antipolar orthorhombic (Pbca) ZrO₂ where Mg occupies 3.12% of the cation sites and the O sublattice has 1.56% compensating and 3.12% uncompensated vacancies, stress-free, Zr₃₁MgO₆₁ SQS supercell, one configuration
functional: r2SCAN+rVV10
mean Bader charge of Mg: 1.77 e
mean Bader charge of Zr: 2.61 e
mean Bader charge of O: -1.35 e

WC [P-6m2], Cl migration by the interstitial mechanism, at rest Cl takes a site of C and pushes that atom out, in the fastest direction, nearly isotropic
functional: RPBE + harmonic transition-state theory on rescaled r2SCAN geometries and vibrations
remark: not checked against measurements; the small cell strains the interstitial, raising its energy; the small cell strains the saddle, raising its energy; a lower path may have been missed; most of the impurity would be trapped at vacancies, so a measured diffusivity would be lower
log10 of the diffusivity in m²/s (100 °C): -67.6
log10 of the diffusivity in m²/s (400 °C): -40.4
log10 of the diffusivity in m²/s (800 °C): -27.9
activation energy of diffusion (Arrhenius slope at 400 °C): 4.51 eV
log10 of the diffusion prefactor D0 in m²/s (400 °C): -6.7

amorphous In-Ga oxide (In:Ga = 2:1), In atom (bonded to 5 O; 3.65 Å from the defect) at an O vacancy holding two H (charge +2; as one H on metal and a hydroxyl; the missing O was bonded to 2 In and 1 Ga; nearest metals Ga at 1.9 Å, In at 2.2 Å, In at 2.2 Å, In at 3.4 Å and In at 3.7 Å)
functional: LAK on r2SCAN geometries
remark: such values missed their lab check, which had only other elements; a learned potential made the glass
quadrupole coupling C_Q of ¹¹⁵In: 318 MHz

amorphous Ga-Zn oxide (Ga:Zn = 5:1), Zn atom (neighbours O at 1.91, 1.95, 1.99 and 2.03 Å; nearest metal Ga at 2.83 Å; 2.49 Å from the defect) at an O vacancy (charge +2; the missing O was bonded to 2 Ga and 1 Zn; nearest metals Ga at 2.0 Å, Ga at 2.1 Å, Zn at 2.5 Å, Ga at 3.6 Å and Zn at 3.7 Å)
functional: LAK on r2SCAN geometries
remark: such values missed their lab check; a learned potential made the glass
quadrupole coupling C_Q of ⁶⁷Zn: 17.8 MHz
field-gradient asymmetry η: 0.44

wurtzite ZnO [P63mc], Al on Zn's site next to Cu on Zn's site, in its lowest form at each charge
functional: HSEsol
remark: not checked against measurements
relaxation volume (charge +1, Fermi level at the valence band top): -2.1 Å³
relaxation volume (charge +1, Fermi level at the conduction band bottom): 0.2 Å³
slope of the formation energy with tensile biaxial strain in the (001) plane (charge +1, Fermi level at the valence band top): -10 meV/%
slope of the formation energy with tensile strain under uniaxial stress along [100] (charge +1, Fermi level at the valence band top, minimum over orientations): -20 meV/%
slope of the formation energy with tensile strain under uniaxial stress along [100] (charge +1, Fermi level at the valence band top, maximum over orientations): 6 meV/%

protolytic elimination of CH₄ from Si(CH₃)(OH)₃ + H₂O to form Si(OH)₄ in the gas phase
functional: ωB97M-V//ωB97X-D3(BJ)
Eckart tunneling factor at the highest transition state (100 °C): 3.2
Eckart tunneling factor at the highest transition state (200 °C): 1.9
Eckart tunneling factor at the highest transition state (300 °C): 1.5
Eckart tunneling factor at the highest transition state (400 °C): 1.4

a-InGaZnO (In:Ga:Zn = 4:1:1), O atom (bonded to 1 In, 1 Ga and 2 Zn; 2.76 Å from the defect) at an O vacancy holding one H (charge -1; as H on metal; the missing O was bonded to 2 In, 1 Ga and 1 Zn; nearest metals In at 1.7 Å, Ga at 1.8 Å, Zn at 2.3 Å, In at 2.5 Å and Zn at 3.8 Å)
functional: HSE06 on r2SCAN geometries
remark: such values missed their lab check; a learned potential made the glass; metals trap two of the electrons, and in HSE06 such forms are almost never as stable as charge +1
quadrupole coupling C_Q of ¹⁷O: 3.32 MHz

bixbyite In₂O₃, Va_In–Ga_In complex, first In site 6-coordinate by O, mean 2.19 Å, second In site 6-coordinate by O, mean 2.19 Å, spin-only moments 1 μB (charge 0) and 0 μB (charge -1)
functional: HSE06
remark: a lower electronic state was found; the host also self-traps holes; such barriers missed their lab check, and real ones can be far lower
Marcus capture barrier (hole capture at charge -1): 0.11 eV

GaAl3P4 [P-43m], Rh on Al's site, an ordered alloy, with the pure elements as reservoirs
functional: HSE06
remark: a hybrid suits this metal reservoir poorly; not checked against measurements
formation energy with Fermi level at valence band top (charge -2): 5.74 eV

a-InGaZnO (In:Ga:Zn = 10:1:1), O atom (bonded to 4 In at 2.12 to 2.20 Å), defect-free, melt-quenched sample 7
functional: r2SCAN with semicore states
remark: such values missed their lab check; a learned potential made the glass; the sign means little, as η is near 1
quadrupole coupling C_Q of ¹⁷O: 1.62 MHz

amorphous In-Ga-Zn oxide (In:Ga:Zn = 1:3:2), O atom (bonded to 3 Ga; 3.60 Å from the defect) at an O vacancy holding one H (charge -1; as H on metal; the missing O was bonded to 2 Ga and 1 Zn; nearest metals Ga at 1.5 Å, Ga at 1.7 Å, Zn at 2.3 Å, Ga at 3.2 Å and Ga at 3.3 Å)
functional: LAK on r2SCAN geometries
remark: such values missed their lab check; a learned potential made the glass; metals trap two of the electrons, and in HSE06 such forms are almost never as stable as charge +1
quadrupole coupling C_Q of ¹⁷O: 5.82 MHz

gaseous In2(mmp)2(Me)4, from the crystal with space group P21/c, 2 formula units per primitive cell
functional: rev-vdW-DF2
lowest harmonic wavenumber: 23 cm-1

bare Co(0001), ordered monolayer of the phosphonic acid C6H6F9O3P (R-PO(OH)2 → RPO3H* + ½ H2, R = 1H,1H,2H,2H-perfluorohexyl), 3.17 molecules per nm², 1 per cell
functional: BEEF-vdW on rev-vdW-DF2 geometries
remark: not checked against measurements; uncertain by about 0.2 μB
change in the ferromagnetic slab's spin moment on coating: 0.1 μB per molecule

zincblende AsGa [No. 216], Ga_As–C_As complex, charge +1, Cs symmetry, local vibrational mode: the 2nd highest of 3
functional: PBEsol at r2SCAN's lattice
remark: the structure may be metastable in r2SCAN; the ground state's spin is unsure
harmonic wavenumber (64-site cell, one k-point): 566 cm-1

HfO₂ [No. 29], Ti_Hf–F_O complex, charge +2, spin 1/2, on the O site with 3 Hf at a mean 2.10 Å, about C1 symmetry, nucleus: F with 2 Hf at 2.10 to 2.22 Å and 1 Ti at 2.47 Å, part of the defect, 2.77 Å from the atom with the most spin
functional: HSE06
remark: the electron may be partly the host's own
net spin on the atom (in its Voronoi cell): -0.002 electrons

tin on the indium site near the interface of a-Al₂O₃ on a-In₃GaZn₂O₈, z = 6.6 Å into a-In₃GaZn₂O₈ (z = 0 at interface 1), bonding neighbors: 6 O
functional: r²SCAN
remark: one site in one model; shallow levels aren't counted
stable charge across the gap of amorphous In3GaZn2O8: 1 e

alpha-Al₂O₃, Rh_Al, charge -2, spin 1, about C3 symmetry, nucleus: O with 3 Al at 1.76 to 1.88 Å and 1 Rh at 2.13 Å, 2.13 Å from the atom with the most spin, mean of 3 alike
functional: r2SCAN on HSE06 geometries
remark: in a test radical the isotropic part was over 25% off the all-electron value
isotropic ¹⁷O hyperfine coupling a: -24.9 MHz
axial ¹⁷O hyperfine coupling b (A∥ = a + 2b): -5.15 MHz

gas-phase oxidative addition Ir(hfac)(CO) + NH₃ → IrH(hfac)(NH₂)(CO), hfac: hexafluoroacetylacetonate
functional: ωB97M-V//ωB97X-D3(BJ)
remark: this method missed its lab check on transition metals' reaction enthalpies; a species has a lower, rearranged form
Gibbs energy of reaction at 400 °C and 1 bar: -35.7 kJ/mol

transformation of H₃PO₄ + Sn(OH)₃(OSnF₃) into SnF₃(OP(O)(OH)₂) + Sn(OH)₄ with H2O as the solvent, 1 mol dm⁻³ in pure water, undissociated forms, no explicit solvent
functional: r2SCAN-D4/SMD//B3LYP-D4
remark: checked against only a few measurements
Gibbs energy of reaction at 25 °C: 10.8 kJ/mol

a-Si₃N₄ with F and NH after structural rearrangement, one impact of a neutral 25 eV He atom, vertical incidence, aimed 0.1 Å from the highest Si, line passing 0.69 Å from an F at z = +0.6 Å and 0.10 Å from an Si at z = −0.8 Å (z up from the top), slab 0 K, at the projectile's peak force
functional: r2SCAN+rVV10 on r2SCAN geometries
remark: not checked against measurements; one trajectory, not a mean; a learned potential made the glass
potential energy (relative to the slab at rest and the projectile far away): 11.69 eV

amorphous form of Ga₂O₃, O atom (bonded to 3 Ga; 3.30 Å from the defect) at interstitial H (charge -1; as a hydroxyl; nearest metals Ga at 2.3 Å, Ga at 2.5 Å, Ga at 2.7 Å, Ga at 2.8 Å and Ga at 3.0 Å)
functional: r²SCAN
remark: such values missed their lab check; a learned potential made the glass; metals trap two of the electrons; includes a lasting rearrangement of the glass
quadrupole coupling C_Q of ¹⁷O: 5.02 MHz
field-gradient asymmetry η: 0.21

H atom on the mixed Al/Ir-terminated IrAl(110) surface bearing 5.9 Al(CH₃)/nm², supercell area of 1.02 nm²
functional: rev-vdW-DF2
net Bader charge on the adsorbate: -0.26 e
work function change on adsorption: -0.12 eV
highest harmonic wavenumber of the adsorbate: 1931 cm-1

the aqueous cleavage of the Si-N bond of Si(NH2)3-NHBH2 (a cluster model of SiBN) by water (helped by H3PO4), 3 further explicit waters, etchant at 1 mol/L, associative path
functional: B3LYP-D4/C-PCM
remark: this method missed its lab check; probably overstates the barrier, as another protonated group would leave first; ωB97M-V's Si-N barriers are far below those from measured etch rates
Gibbs energy rise at 25 °C (between the two points that set ωB97M-V's barrier): 97.6 kJ/mol

oxidative addition reaction RhCl(CO) + HBr → RhHBrCl(CO) in the gas phase
functional: transition-state theory with Eckart tunneling on PBE0-D3(BJ)//ωB97X-D3(BJ)
remark: the same calculation in ωB97M-V missed its lab check on rates; needs a change of spin, so may be far slower; may be far slower at low pressure; a path in another spin may be far faster
log10 of the rate constant in cm³ molecule⁻¹ s⁻¹ (100 °C, triplet path, high-pressure limit): -12.5
log10 of the rate constant in cm³ molecule⁻¹ s⁻¹ (200 °C, triplet path, high-pressure limit): -12.3
log10 of the rate constant in cm³ molecule⁻¹ s⁻¹ (300 °C, triplet path, high-pressure limit): -12.1
log10 of the rate constant in cm³ molecule⁻¹ s⁻¹ (400 °C, triplet path, high-pressure limit): -12.0

metal-ferroelectric-metal stack of (001)-oriented P4mm PbTiO₃ and Au(001) electrodes at zero bias, 16 cation-plane slab terminated by TiO₂ at the bottom and PbO at the top, Au electrodes (fcc) strained in-plane to the film, abrupt interfaces, single domain, P up (away from the bottom interface)
functional: TASK on r2SCAN+rVV10 geometries
remark: the same calculation in HSE06 missed its lab check; the electrode is strained by up to 5.7%
electron barrier (interface that the polarization points away from): 1.46 eV
electron barrier (interface that the polarization points toward): 0.42 eV
hole barrier (interface that the polarization points away from): 1.05 eV
hole barrier (interface that the polarization points toward): 2.08 eV

monoclinic ZrO₂(1̄11) hydroxylated to 4.5 bridged OH groups/nm², surface O atom (bonded to Zr, and to Zr of the adsorbate; 0.3 Å above the adsorbate-free surface's top heavy atom) beside the adsorbed product of the step O-H* + (O)2Zr(C5H5)(NMe2)* → (O)3Zr(C5H5)* + HNMe2 (earlier: ZrCp(NMe2)3 binds at O-H and loses NMe2 as HNMe2, then the grafted group loses NMe2 as HNMe2 to another O-H), adsorbed at a surface density of 0.75 × 10¹⁴ per cm²
functional: r2SCAN on r2SCAN+rVV10 geometries
remark: the product may have lower forms
Bader charge of O (ground state): -1.23 e
Bader charge of O (with the core hole, counting its charge): -0.76 e

aqueous conversion of [Ru(C5H7O2)(OH)3(H2O)] (octahedral, triplet, ligand bound by 2 carbonyl O) to [Ru(C5H7O2)(OH)3(H2O)] (octahedral, singlet, ligand bound by 2 carbonyl O), ligand, in any protonation state: acetylacetonate
functional: LC-ωPBE-D3(BJ)/SMD//B3LYP-D4 with no outer waters
remark: not checked against measurements
standard Gibbs energy change at 25 °C: 36.0 kJ/mol

step H₂O* + I* -> HI* + OH* over Sc/Si-terminated ScSi(010), axes c < a < b
functional: RPBE//rev-vdW-DF2
activation barrier from the separately adsorbed reactants: 1.27 eV

HCHO(ads) → HCO(ads) + H(ads) on Me-amd-precovered (3.1 nm⁻²) Ru(0001), 1.59 nm² cell, Me-amd: N,N'-dimethylacetamidinate
functional: optB88-vdW//rev-vdW-DF2
remark: the same calculation in rev-vdW-DF2 missed its lab check on clean surfaces' barriers; any barrier to entering the layer is left out
energy of the transition state relative to the gas-phase reactant: -1.04 eV

indium zinc oxide (amorphous, 1 In per 2 Zn), In atom (bonded to 5 O; 3.12 Å from the defect) at an O vacancy holding one H (charge -1; as H on metal; the missing O was bonded to 2 In and 2 Zn; nearest metals In at 1.9 Å, Zn at 2.1 Å, Zn at 2.1 Å, In at 2.2 Å and Zn at 3.5 Å)
functional: LAK on r2SCAN geometries
remark: such values missed their lab check, which had only other elements; a learned potential made the glass; it may ionize in a larger cell; metals trap two of the electrons, and in HSE06 such forms are almost never as stable as charge +1
quadrupole coupling C_Q of ¹¹⁵In: 135 MHz

TeZn [No. 216], Va_Zn–Va_Te complex, lowest-energy configuration for each charge state
functional: HSE06
remark: not checked against measurements
lowest principal value of the elastic dipole (positive if it expands the crystal) (charge 0): -0.5 eV
middle principal value of the elastic dipole (positive if it expands the crystal) (charge 0): 1.9 eV
highest principal value of the elastic dipole (positive if it expands the crystal) (charge 0): 1.9 eV

P63mc phase of ZnO incorporating 1.2×10²¹ Ti atoms per cm³ in place of 2.78% of its Zn atoms, regularly spaced neutral dopants, constrained to the pristine r2SCAN cell, no SO coupling
functional: HSE06 on r2SCAN geometries
remark: not checked against measurements; unreliable, as the coarse k-mesh may polarize the carriers falsely
spin splitting of the valence band edge (minority minus majority): 0.014 eV
spin splitting of the conduction band edge (minority minus majority): 0.099 eV